When the reaction O-H* + SiMe(OMe)3 + MeNH2 → O-SiMe(OMe)2* + MeOH + MeNH2 (first ligand exchange) on α-cristobalite SiO2(101) with a single-silanol surface concentration of 4.9 × 10¹⁴ cm⁻² (periodic cell with a 1.63 nm² cross section) is calculated with RPBE//r2SCAN+rVV10 (remark: not checked against measurements), the ΔE_coads, both molecules before reaction, negative if bound is -0.49 eV, the overall reaction energy ΔE (isolated reactants → isolated products) is -0.12 eV, the reaction energy at the best site found, after byproduct desorption and relative to the separated reactants is -0.22 eV, the E(adsorbed products before desorption) − E(separated reactants) is 0.07 eV and the joint desorption energy of the two gaseous products is -0.19 eV.

We ran LDA on titanium-doped Hf0.5Zr0.5O2 in the polar Pca2_1 phase, Ti on 12.5% of cation sites ((001) thin film under -2% epitaxial strain, equal biaxial, one Hf14Zr14Ti4O64 SQS supercell, single-domain, Cartesian 1 along the longest lattice vector of the polar cell, 3 along +P with fluorite as the zero of polarization) (remark: not checked against measurements) and found that its elastic constant C44 is 90 GPa, its elastic constant C55 is 103 GPa and its elastic constant C66 is 152 GPa.

We ran r2SCAN with half a core hole on an O atom (of a hydroxyl; neighbours Ga at 1.87 Å (which has 4 O), Ga at 2.22 Å (5 O); H at 0.969 Å; 0.97 Å from the defect) at interstitial H (charge +1; as a hydroxyl; nearest metals Ga at 2.4 Å, Ga at 2.7 Å, Ga at 3.1 Å, Ga at 3.3 Å and Ga at 3.3 Å) in Ga2O3 in the amorphous state (remark: such values missed their lab check; a learned potential made the glass) and found that its O K-edge XAS onset shift vs. the same atom in the defect-free structure is 1.63 eV and its ΔE_centroid (O K-edge XAS, relative to the same atom without the defect) is 1.12 eV.

We ran r2SCAN on r2SCAN+rVV10 geometries on an O atom (in C9H21O3Ti; bonded to C and Ti) of the adsorbed product of the step Ti(OiPr)4 → Ti(OiPr)3* + OiPr* on clean anatase TiO2(101) surface (areal coverage of 0.86 per square nanometer) (remark: the product may have lower forms) and found that its atoms-in-molecules (AIM) charge on O in the ground state is -1.13 e, its Bader charge on O in the core-hole state, including the charge of the hole is -0.69 e and its core-hole-induced increase in the adsorbate's Bader electron count (overestimates CT) is 0.29.